Simulation summary

## Mo2VSe2Te4 [P3m1, #156], Bi substituting for Se (Bi_Se) (site 1 of 2), 1 out of 8
rVV10 results
remark: doubtful: the moment doesn't fit the electron count, so bands are partly filled on this k-mesh
total spin magnetic moment of the cell: 4.125 Bohr magnetons
largest atomic spin magnetic moment: 1.208 Bohr magnetons